## CH2CHCHCHO* dissociation to CH2CHCHCO* + H* at the (0001) surface of ruthenium
r2SCAN+rVV10//rev-vdW-DF2 results
remark: the same calculation in rev-vdW-DF2 missed its lab check
reaction barrier measured from the adsorbed reactant: 0.23 eV

## the reaction CH2CHCC* → CHCHCC* + H* on Mo(110)
optB88-vdW//rev-vdW-DF2 results
remark: the same calculation in rev-vdW-DF2 missed its lab check
reaction barrier measured from the adsorbed reactant: 0.57 eV